LDA run on polar orthorhombic ZrO2 (space group 29) with cation-site Ca at 3.12% and compensating O vacancies on 1.56% of the O sublattice, (111) growth plane, -3% biaxial strain, disorder represented by a single quasi-random Zr31CaO63 supercell (remark: not checked against measurements) finished: unit-cell dimension a = 5.149 Å, b-axis lattice parameter = 4.976 Å, lattice parameter c = 5.009 Å
transition-state theory on rev-vdW-DF2//r2SCAN+rVV10 run on p(2×2) asymmetric-dimer structure of clean Si(100), BCl3 adsorbed, 1.18 nm² supercell, gas pressure 10 Pa (remark: this method missed its lab check on desorption) finished: log10(equilibrium coverage) of the molecularly adsorbed species at 250 °C, as a fraction of sites and with reactions neglected = -3.4
HSE06//r2SCAN+rVV10 run on restructured amorphous InGaZnO4 bearing OH groups, of which 5.2 per nm² have been replaced with bromine, removal of one surface atom as ZnBr2(g), A = 1.16 nm² per surface cell (remark: not checked against measurements; a rebuilt layer, which a real surface needn't reach; an upper bound; one patch of a glass that a learned potential made) finished: energy of removal at the most favourable site found, using surface ligands where any are needed = 1.99 eV
r2SCAN+rVV10 run on one O atom adsorbed on the bare (0001) surface of α-Al2O3 (remark: not checked against measurements) finished: adsorption energy relative to the free atom (negative = bound) = -2.034 eV
r2SCAN+rVV10 run on a 5-atom Pt cluster on Ti(0001), lowest form found, unreacted with the surface (remark: this method missed its lab check; a larger cell may hold a lower, longer shape; the slab's magnetism may be an artefact) finished: detachment energy of one atom to an isolated adatom = 0.35 eV
binary-encounter-Bethe (BEB) theory on Hartree-Fock orbitals with an ωB97M-V threshold run on gaseous La(iPrCp)3, name: tris(isopropylcyclopentadienyl)lanthanum (remark: not checked against measurements; its ionization threshold is unsure; Hartree-Fock's electronic state may differ from DFT's) finished: total electron-impact ionization cross section at 8 eV = 0.216 Å², total electron-impact ionization cross section at 10 eV = 2.47 Å², total electron-impact ionization cross section at 12 eV = 5.05 Å², total electron-impact ionization cross section at 15 eV = 10.2 Å², total electron-impact ionization cross section at 20 eV = 22.4 Å², total electron-impact ionization cross section at 30 eV = 41.0 Å²
LAK on r2SCAN geometries run on amorphous oxide with a metal composition of In:Ga:Zn = 1:2:1, O atom (bonded to 1 In and 2 Ga; 3.81 Å from the defect) at interstitial H (charge +1; as a hydroxyl; nearest metals Zn at 2.5 Å, Zn at 2.5 Å, Zn at 2.5 Å, Ga at 3.2 Å and Ga at 3.2 Å) (remark: such values missed their lab check; a learned potential made the glass) finished: C_Q (e²qQ/h) of ¹⁷O = 5.27 MHz
B2GP-PLYP-D3(BJ)//ωB97X-D3(BJ) run on dissociative electron ionisation of an isolated YCl2I molecule into YCl2⁺, atomic iodine and 2 outgoing electrons (remark: not checked against measurements) finished: thermodynamic energy threshold E_thr at 0 K = 10.50 eV
r2SCAN+rVV10 run on an adatom of Ga on free-standing monolayer GaTe (remark: not checked against measurements) finished: E_f(q = 0), referenced to bulk Ga = 1.96 eV, energy of formation when neutral, gallium-rich environment = 1.96 eV, energy of formation when neutral, tellurium-rich environment = 2.68 eV
r²SCAN run on quartz (silica) (P3221), v_O-v_Si pair, μ_tot(q = -1) = 1 μB, μ_tot(q = -2) = 0 μB (remark: it has rearranged away from the named sites; such energies were too low in their lab check) finished: classical (Franck-Condon) emission energy for radiative electron capture at charge -1 = 2.20 eV, E_abs for electron photoemission to the conduction band from q = -2 (vertical) = 4.62 eV, vertical emission energy for recombination of a valence band hole with the defect in charge state -2 = 1.98 eV, vertical photoionization energy for hole emission from charge state -1 = 4.40 eV
transition-state theory on rev-vdW-DF2//r2SCAN+rVV10 (no better than guessing on published processes) run on bare Ru(0001) vs. methylated a-SiO2 as a SiOCH model (2.8 nm⁻² Si-CH3, 1.4 nm⁻² OH), initial uptake of RuO4 after the inhibitor (dimethylamino)trimethylsilane (100 Pa; a full layer wherever it stays), precursor pressure of 10 Pa (remark: this method missed its lab check on sticking probabilities; first steps on ideal surfaces, not a film's selectivity; one patch of a glass that a learned potential made; the limits are for a further step that takes 1 s or no time; the slab may have a lower form; this approach missed its lab check on selectivity; uptake on Ru(0001) may be too high; uptake on SiOCH is rough) finished: log10 uptake-rate ratio, Ru(0001) over SiOCH, at 250 °C (lower bound) = 11.5, log10 uptake-rate ratio, Ru(0001) over SiOCH, at 350 °C (lower bound) = 10.3, upper limit of the log10 uptake-rate ratio Ru(0001)/SiOCH at 250 °C = 12.7, upper limit of the log10 uptake-rate ratio Ru(0001)/SiOCH at 350 °C = 13.3
r2SCAN+rVV10 run on HfF4 (100), reaction Hf* + 4 F* + 2 Si(CH3)3(OCH3)(g) → Hf vacancy + HfF2(OCH3)2(g) + 2 SiF(CH3)3(g) at a top Hf atom (originally bonded to 6 F), A = 1.52 nm² per surface cell (remark: this method missed its lab check on which materials etch) finished: energy change of the overall reaction per etched atom = 3.36 eV
r2SCAN+rVV10 with HSE06 band edges run on h-boron nitride (P63/mmc), Cr_B center, best-case growth conditions for incorporation, μ_Cr = -0.85 eV and μ_B = -1.77 eV with the elemental standard states as zero (remark: not converged with the cell's size; an unsure finite-size correction; not checked against measurements) finished: formation energy in the +2 charge state with the Fermi level at the valence band maximum = 1.81 eV
r2SCAN+rVV10 run on hydroxylated monoclinic HfO2(-111), with 2.3 terminal OH and 2.3 bridging OH per nm², band of the skeletal bend at C bonded to C and two O (mixed with the skeletal bend at Hf bonded to seven O; symmetric C-F stretch of CF bonded to C and two F; the higher in wavenumber of 2 such; one mode per cell) at the reacting site after the step OH* + CF3COOH → O2CCF3* + H2O, 1.3 nm² cell (remark: not checked against measurements; the product may have lower forms) finished: IR intensity per cell from the dynamic dipole normal to the surface = 16 km/mol
PBEsol run on C11b WSi2 (-3 7 -6)/(-3 1 -6) 47° asymmetric grain boundary (remark: not checked against measurements; a lower structure may exist) finished: grain boundary energy per unit area = 2.23 J/m2
r2SCAN on r2SCAN+rVV10 geometries run on bare Ru(0001) slab, surface Ru atom (bonded to 9 Ru, and to 2 C and Mo of the adsorbate; 0.2 Å above the adsorbate-free surface's top heavy atom; one of 2 alike) beside intact adsorbed Mo(C6H6)2, coverage 0.99 × 10¹⁴ cm⁻² (remark: partly dissociated, with a bond stretched by over 18%; at best metastable, as a reacted form is lower) finished: atoms-in-molecules (AIM) charge on Ru in the ground state = 0.08 e, Bader charge on Ru in the core-hole state, including the charge of the hole = -0.21 e
DD-PBE0 on HSE06 geometries run on Si2N2O (Cmc21), N on O's site next to interstitial H, charge +1, spin 1/2, about Cs symmetry, nucleus: Si with 1 O at 1.62 Å and 3 N at 1.72 to 1.73 Å, 3.84 Å from the atom with the most spin, mean of 2 alike (remark: the isotropic part lacks core polarization) finished: isotropic ²⁹Si hyperfine parameter A_iso = 2.04 MHz, anisotropic HF interaction constant b for ²⁹Si (defined by A∥ = a + 2b) = -0.25 MHz
r²SCAN run on GaAuHf (P-6m2), r²SCAN geometry finished: ballistic conductance per unit area across the (0001) plane = 0.199 ×10¹⁵ S/m², ballistic conductance per unit area across the (10-10) plane = 0.188 ×10¹⁵ S/m², ballistic conductance per unit area across the (11-20) plane = 0.190 ×10¹⁵ S/m², ballistic conductance per unit area across the (10-11) plane = 0.198 ×10¹⁵ S/m²
r²SCAN run on amorphous oxide with a metal composition of In:Ga:Zn = 1:1:2, Zn atom (neighbours O at 1.90, 1.96, 1.99 and 2.13 Å; nearest metal Ga at 2.72 Å; 2.5 Å from the defect) at interstitial H (charge +1; as a hydroxyl; nearest metals In at 2.5 Å, Zn at 2.5 Å, In at 2.7 Å, In at 2.7 Å and Zn at 2.7 Å) (remark: not checked against measurements; a learned potential made the glass; without the cell's charged background, about 0.2 eV higher per unit of positive charge; with the core hole its sign may differ) finished: initial-state Zn 1s core-level binding energy shift relative to the Zn average in the defect-free film = 0.39 eV, initial-state ΔBE(Zn 1s) vs. the same atom without the defect = 0.43 eV
RPBE on PBEsol geometries run on Mo (Im-3m), Mn on Mo's site at the 1/2⟨111⟩ screw dislocation, Burgers vector 1/2⟨111⟩, line along ⟨111⟩, one defect per 8.1 Å of line (remark: the same calculation in r2SCAN missed its lab check in other metals) finished: defect–dislocation binding energy, positive for attraction = 0.37 eV
DD-r2SCAN run on beta-gallium oxide (C2/m), N_i center, lowest-energy structure taken separately for each charge (remark: not checked against measurements) finished: Ω_rel for q = -1 with EF at the valence-band maximum = 8.8 Å^3, V_rel (q = -1, EF = CBM) = 1.6 Å^3, biaxial strain coefficient of the formation energy ((001) plane, tensile strain positive) in charge state -1, Fermi energy at the valence-band maximum = -82 meV/%, ∂E_form/∂ε for [100] uniaxial loading with free lateral relaxation, tensile strain positive, charge -1, Fermi energy at the VBM = 11 meV/%
r²SCAN run on fcc-Cu(111)/bcc-Mo(110) (4 ML)/fcc-Cu(111) junction, stacking sequence from the bottom, 10:8:10 surface-cell match, coherency strain at most 1.1%, relative azimuthal rotation of close-packed rows between neighbours 6° then 6°, untwinned leads of identical orientation (remark: an idealized interface) finished: interface distance d_int between Mo and the bottom Cu = 2.26 Å, Cu–Mo distance of closest approach between the Mo interlayer and the Cu beneath it = 2.63 Å
r2SCAN-D4/SMD//B3LYP-D4 run on aqueous oxidation of the Si-H bond of Si(BH3⁻)(SiH3)(OH)-H (a cluster model of silicon with boron) by H2O2, oxidation by a one-step mechanism, 1 mol dm⁻³ etchant, 3 explicit water molecules added (remark: this method missed its lab check; B3LYP-D4 and ωB97M-V disagree, so the saddle may be misplaced) finished: Gibbs free energy barrier at 25 °C (largest rise from the reactants or any preceding minimum) = 71.2 kJ/mol, decadic logarithm of the Eyring–Polanyi rate per bond in s⁻¹ at 25 °C with etchant at 1 mol dm⁻³ = 0.3
r²SCAN run on polar orthorhombic (Pca21) Hf0.5Zr0.5O2 with Mg on 6.25% of the cation sites and compensating vacancies on 3.12% of the O sites, stress-free, one quasi-random Hf15Zr15Mg2O62 cell, lowest unconstrained path found for polarization reversal in 32 formula units (remark: not checked against measurements) finished: energy barrier for polarization reversal = 25.9 meV per formula unit